Calculated properties

PBEsol gives randomly distributed substitutional Ru on Hf sites in hafnium nitride (Fm-3m) (concentration 24% on the hafnium sublattice, 12.0 per 100 sites overall) (remark: not fully relaxed) a shortest distance from Ru to the nearest Ru of 2.70 Å, a shortest distance from Ru to the nearest Hf of 2.56 Å, a shortest distance from Ru to the nearest N of 1.95 Å, a shortest distance from Hf to the nearest Hf of 2.91 Å, a shortest distance from Hf to the nearest N of 2.03 Å and a shortest distance from N to the nearest N of 2.66 Å.